Simulation summary

Zr5Fe4Zn (space group P4/mmm) / DFT-r2SCAN / minimum zirconium–iron bond distance d_min 2.74 Å / minimum zirconium–zinc bond distance d_min 2.88 Å
Ba6IrAu2 (space group Pnnm) / DFT-r2SCAN / minimum barium–iridium bond distance d_min 3.05 Å / minimum barium–gold bond distance d_min 3.29 Å
V4MoRu3 (space group #47) / DFT-r2SCAN / minimum vanadium–ruthenium bond distance d_min 2.56 Å / minimum vanadium–molybdenum bond distance d_min 2.58 Å
Au5Zn2Al3 (space group P-1) / DFT-r2SCAN / minimum gold–aluminum bond distance d_min 2.53 Å / minimum gold–zinc bond distance d_min 2.55 Å
PaOI (space group C2/m) / r2SCAN+rVV10 / minimum protactinium–oxygen bond distance d_min 2.30 Å / minimum protactinium–iodine bond distance d_min 3.25 Å
Ba4AgGe (space group C2/c) / DFT-r2SCAN / minimum barium–silver bond distance d_min 3.35 Å / minimum barium–germanium bond distance d_min 3.45 Å
Co8Ge2B3 (space group Pmmn) / DFT-r2SCAN / nearest-neighbour B–B distance 1.81 Å / minimum cobalt–boron bond distance d_min 2.01 Å / minimum cobalt–germanium bond distance d_min 2.33 Å
KLiMgS2 (space group #12) / DFT-r2SCAN / minimum lithium–sulfur bond distance d_min 2.41 Å / minimum magnesium–sulfur bond distance d_min 2.43 Å / minimum potassium–sulfur bond distance d_min 3.13 Å
AgSn4Se5 (space group I4/m) / r2SCAN+rVV10 / minimum silver–selenium bond distance d_min 2.91 Å / minimum tin–selenium bond distance d_min 2.91 Å
TiW3P4 (space group #6) / DFT-r2SCAN / minimum titanium–phosphorus bond distance d_min 2.42 Å / minimum tungsten–phosphorus bond distance d_min 2.42 Å
BaZnAs2O7 (space group #14) / DFT-r2SCAN / minimum arsenic–oxygen bond distance d_min 1.66 Å / minimum zinc–oxygen bond distance d_min 1.99 Å / minimum barium–oxygen bond distance d_min 2.65 Å
Hf2MoAu (space group #123) / DFT-r2SCAN / minimum hafnium–molybdenum bond distance d_min 2.84 Å / minimum hafnium–gold bond distance d_min 2.95 Å
BaSi (space group Cmcm) / DFT-r2SCAN / nearest-neighbour Si–Si distance 2.45 Å / minimum barium–silicon bond distance d_min 3.40 Å
CdPtF6 (space group #163) / DFT-r2SCAN / minimum platinum–fluorine bond distance d_min 1.94 Å / minimum cadmium–fluorine bond distance d_min 2.23 Å
Tl3AgCr4O14 (space group C2/c) / DFT-r2SCAN / minimum chromium–oxygen bond distance d_min 1.60 Å / minimum silver–oxygen bond distance d_min 2.25 Å / minimum thallium–oxygen bond distance d_min 2.66 Å
Rb3La3USe8 (space group #166) / r2SCAN+rVV10 / minimum uranium–selenium bond distance d_min 2.87 Å / minimum lanthanum–selenium bond distance d_min 3.01 Å / minimum rubidium–selenium bond distance d_min 3.45 Å
Sr3Mg3Zn8 (space group Immm) / DFT-r2SCAN / nearest-neighbour Zn–Zn distance 2.64 Å / minimum magnesium–zinc bond distance d_min 2.78 Å / minimum strontium–zinc bond distance d_min 3.22 Å
Mn3GaC (space group #221) / DFT-r2SCAN / minimum manganese–carbon bond distance d_min 1.99 Å / minimum manganese–gallium bond distance d_min 2.81 Å
Ca3PdAg2 (space group #65) / DFT-r2SCAN / minimum calcium–palladium bond distance d_min 3.07 Å / minimum calcium–silver bond distance d_min 3.11 Å
La2Au3Ga4Sn (space group #115) / DFT-r2SCAN / minimum gold–gallium bond distance d_min 2.49 Å / minimum gallium–tin bond distance d_min 2.74 Å / minimum lanthanum–gallium bond distance d_min 3.37 Å
Ca3SmSb3 (space group Cc) / r2SCAN+rVV10 / minimum samarium–antimony bond distance d_min 3.11 Å / minimum calcium–antimony bond distance d_min 3.14 Å
Ti3AlB4 (space group #47) / DFT-r2SCAN / nearest-neighbour B–B distance 1.75 Å / minimum titanium–boron bond distance d_min 2.31 Å / minimum aluminum–boron bond distance d_min 2.34 Å
Sr2Mg3 (space group #43) / DFT-r2SCAN / nearest-neighbour Mg–Mg distance 3.05 Å / minimum strontium–magnesium bond distance d_min 3.58 Å
ScHfRuZn (space group #99) / DFT-r2SCAN / minimum hafnium–ruthenium bond distance d_min 2.74 Å / minimum scandium–ruthenium bond distance d_min 2.84 Å / minimum scandium–zinc bond distance d_min 2.87 Å
Na4EuGe2Te6 (space group C2) / r2SCAN+rVV10 / nearest-neighbour Ge–Ge distance 2.45 Å / minimum germanium–tellurium bond distance d_min 2.58 Å / minimum sodium–tellurium bond distance d_min 3.22 Å / minimum europium–tellurium bond distance d_min 3.27 Å
4H-Cu (space group P63/mmc) / DFT-r2SCAN / nearest-neighbour Cu–Cu distance 2.53 Å
Mg3PdIn (space group #12) / DFT-r2SCAN / minimum magnesium–palladium bond distance d_min 2.67 Å / minimum palladium–indium bond distance d_min 2.73 Å
CsPuS2 (space group #166) / r2SCAN+rVV10 / minimum plutonium–sulfur bond distance d_min 2.82 Å / minimum cesium–sulfur bond distance d_min 3.49 Å
Ba2CaF8 (space group #12) / DFT-r2SCAN / nearest-neighbour F–F distance 2.20 Å / minimum calcium–fluorine bond distance d_min 2.27 Å / minimum barium–fluorine bond distance d_min 2.63 Å
Nb2Co3Pt2 (space group C2/m) / DFT-r2SCAN / minimum niobium–cobalt bond distance d_min 2.43 Å / minimum cobalt–platinum bond distance d_min 2.63 Å
Ca2Tl2N (space group P-3m1) / DFT-r2SCAN / minimum calcium–nitrogen bond distance d_min 2.40 Å / nearest-neighbour Tl–Tl distance 3.33 Å
Sr3O(CO4) (space group #140) / DFT-r2SCAN / minimum carbon–oxygen bond distance d_min 1.41 Å / minimum strontium–oxygen bond distance d_min 2.50 Å